Formula; Case; Theory; Result
monoclinic ZrO2(-111), initially bare, with O replaced by 2 Cl at 0.8 per nm²; recoil ejection of Cl from the surface, 6.208 eV Cl recoil perpendicular to and away from the surface, site 0.16 Å below the outermost atom, 2 Cl–Zr surface bonds, cell area 1.33 nm², 0 K, one run; r²SCAN molecular dynamics; "atomic-sphere magnetic moment of the Cl at t = 9.18 fs 0.00 Bohr magnetons; atomic-sphere magnetic moment of the Cl at t = 19.38 fs 0.00 Bohr magnetons; atomic-sphere magnetic moment of the Cl at t = 28.8 fs 0.00 Bohr magnetons; atomic-sphere magnetic moment of the Cl at t = 41.38 fs 0.00 Bohr magnetons; atomic-sphere magnetic moment of the Cl at t = 55.44 fs 0.00 Bohr magnetons; atomic-sphere magnetic moment of the Cl at t = 68.3 fs 0.00 Bohr magnetons"
initially bare Ge(100), with buckled dimers (p(2×2)), then modified (added HCl: 1.6 per nm²); recoil ejection of Cl from the surface, kick along the outward normal to the Cl atom, which has 1 Cl-Ge bond to the surface and is outermost, 1.28 nm² cell at 0 K, one trajectory after a recoil of 4.036 eV; r²SCAN molecular dynamics; "atomic-sphere magnetic moment of the Cl at t = 13.11 fs 0.00 Bohr magnetons; atomic-sphere magnetic moment of the Cl at t = 24.1 fs 0.00 Bohr magnetons; atomic-sphere magnetic moment of the Cl at t = 41.7 fs 0.00 Bohr magnetons; atomic-sphere magnetic moment of the Cl at t = 61.5 fs 0.36 Bohr magnetons; atomic-sphere magnetic moment of the Cl at t = 85.7 fs 0.42 Bohr magnetons"